DFT results

gas-phase ligand exchange between TiBr4 and SiCl4 to form TiBr3Cl and SiBrCl3; CCSD(T)//ωB97X-D3(BJ) (remark: not checked against measurements); ΔH of reaction at 298 K: 10.0 kJ mol⁻¹
dissociative ionization of gaseous Ta(NH2)3 to Ta(NH2)2⁺ + NH2 + 2e⁻ by electron impact; CCSD(T)//ωB97X-D3(BJ) (remark: not checked against measurements; a ground state's spin is unsure); minimum energy thermochemically required for the reaction at 0 K: 10.81 eV